| compound | space group | system | functional | remark | result |
|---|---|---|---|---|---|
| La4PSb2As | Cmmm | - | SevenNet-l3i5 (machine-learned potential) | - | compression modulus 57 GPa |
| Bi2Ni3Te2(001) surface | C2/m | 11.5-Å-thick slab | r²SCAN+rVV10 | - | average DOS within approximately ±0.2 eV of the Fermi level 0.608 states/eV per atom |
| NbTiSb(100) surface | I4mm | 8.8-Å-thick slab | r2SCAN meta-GGA | - | average DOS within approximately ±0.2 eV of the Fermi level 0.844 states/eV per atom |
| HgNaRb2F6 | I4/m | point defect Ba_Rb, 1/6 substitution | r2SCAN meta-GGA | - | average DOS within approximately ±0.4 eV of the Fermi level 0.458 states/eV per atom |
| In2ZnTi9 | P4/mmm | neutral point defect V_Ti (site 4 of 4), 24-atom simulation cell | DFT (PBEsol) | - | average DOS within approximately ±0.4 eV of the Fermi level 1.308 states/eV per atom |
| La6GeSe5 | C2/m | point defect I_Se (site 3 of 3), 1/15 substitution | HSE06 hybrid DFT | - | substitution energy 2.09 eV |
| Cu4Ni3Co(11-20) surface | R3m | 3.7-Å-thick slab | DFT (PBEsol) | - | net spin moment 0.48 μ_B/atom |
| Ga2SiSe | I-42d | - | DFT-LDA | - | effective mass of electrons 0.06 m0 |
| AlTi5HfC3 | R3m | point defect Zr_Hf, 1/4 substitution | DFT (PBEsol) | - | average DOS within approximately ±0.4 eV of the Fermi level 0.517 states/eV per atom |
| ReVMo2S8 | Imm2 | - | r²SCAN+D3(BJ) | - | crystal density 5.413 g/cc; mean nearest-neighbour distance 2.370 Å; a 3.139 Å; lattice parameter b 24.59 Å; unit-cell parameter c 5.448 Å; average nearest-neighbor distance around Mo (CN = 6) 2.394 Å |
| AlPt6Sc | P4/mmm | neutral point defect Pt_Al, 32-atom supercell, referenced to the pure elements | MACE-MPA-0 (machine-learned potential) | - | formation energy 3.02 eV |
| MnP-type PdSi | Pnma | In substituting for Pd, 1 in 16 | HSE06 hybrid DFT | doubtful: it includes the strain energy of another functional's geometry | substitution energy 3.47 eV |
| Pd2Au5Ag | Pbam | Cd substituting for Ag, 1 in 4 | r²SCAN+SOC | doubtful: it includes the strain energy of another functional's geometry | substitution energy -0.77 eV |
| Sn5Pd2La4 | C2/m | point defect Ca_La (15-fold site), 1/12 substitution | r2SCAN meta-GGA | - | a 14.70 Å; lattice parameter b 4.678 Å; unit-cell parameter c 11.31 Å; average bond length at the dopant site (15 nearest neighbors) 3.608 Å; relative change in volume per atom -0.377 % |
| GaSc6N7 | I4/mmm | point defect Mg_Sc (site 1 of 3), Mg doping level: 16.7% | GAM | - | calculated gap between the highest occupied and lowest unoccupied levels 0.000 eV |
| monoclinic lanthanum tantalate | P21/c | point defect Sc_Ta, 1/4 substitution | r2SCAN meta-GGA | - | cell spin magnetic moment 2 μ_B; highest spin moment of any atom 0.676 μ_B |
| BiKO2(100) surface | C2/c | 6.4-Å-thick slab | TPSS | - | E_vac − E_CBM 2.37 eV |
| Ga2IrSc(110) surface | Cmcm | 7.7-Å-thick slab | r²SCAN+rVV10 | - | average DOS within approximately ±0.2 eV of the Fermi level 0.563 states/eV per atom |
| V2Zr3HfN6 | P-1 | neutral point defect N_i, 24-atom simulation cell | DFT (PBEsol) | doubtful: it relaxed to a cell whose proportions differ from the given one's by over 8% | average DOS within approximately ±0.4 eV of the Fermi level 0.368 states/eV per atom |
| HgAlGaSe2 | C2/m | - | AK13 | doubtful | effective mass of electrons 0.51 m0 |
| ZnPtRu2Cu | C2/c | - | r2SCAN meta-GGA | - | average nearest-neighbor distance around Cu (CN = 12) 2.675 Å; average nearest-neighbor distance around Ru (CN = 12) 2.681 Å |
| Cr3Hf | C2/m | point defect Sc_Hf (16-fold site), 1/9 substitution | r2SCAN meta-GGA | - | a 8.651 Å; lattice parameter b 4.995 Å; unit-cell parameter c 8.329 Å; average bond length at the dopant site (16 nearest neighbors) 2.965 Å; relative change in volume per atom 0.024 % |
| Nb5Ge2Sb | I4/mcm | neutral point defect H_i, 32-atom simulation cell | r2SCAN meta-GGA | - | largest host-atom relaxation distance 0.039 Å |
| Si3C | R3 | point defect B_C (site 3 of 3), 1/12 substitution | DD-r²SCANH | doubtful | cell spin magnetic moment 1 μ_B |